First-principles data

CaCdAs2 (P21/m)
functional: r²SCAN+rVV10
V/N: 23 A^3/atom

Ac1 Te2 (P4/nmm)
functional: PBE
ρ: 7.65 g/cm3
ΔE vs. competing phases: -33 meV/atom
atomization energy per atom: 4.25 eV atom⁻¹
density of states at the Fermi level: 0.19 per eV per atom